Computed values

At the DD-PBE0 on HSE06 geometries level, the C_{O}-Ta_{Zr} associate in m-zirconium(IV) oxide (charge 0, spin 1/2, on the O site with 4 Zr at a mean 2.21 Å, about C1 symmetry, nucleus: Zr with 6 O at 2.04 to 2.29 Å and 1 C at 2.35 Å, 2.35 Å from the atom with the most spin) (remark: not checked against measurements; this charge is never the stable one) shows a ⁹¹Zr quadrupole coupling constant C_Q of -20.3 MHz. According to PBEsol on HSE06 geometries, the La_{Hf}-V_{O} associate in HfZrO4 (hafnium zirconate) (Pc, no. 7) (polar orthorhombic phase, Hf and Zr in alternate (001) planes, charge -2, spin 1/2, on the O site with 2 Hf and 1 Zr at a mean 2.11 Å, about C1 symmetry, nucleus: Zr with 6 O at 2.05 to 2.38 Å, 5.06 Å from the atom with the most spin) (remark: not checked against measurements) has a ⁹¹Zr quadrupole coupling constant C_Q of -36.4 MHz.